First-principles data

According to r²SCAN, HfNi2Al5 (space group I4/mmm, #139) has a cell volume per atom of 14.2 Å^3/atom.
According to r²SCAN, Ni5Ge3 (space group P-62m) has a cell volume per atom of 12.3 Å^3/atom.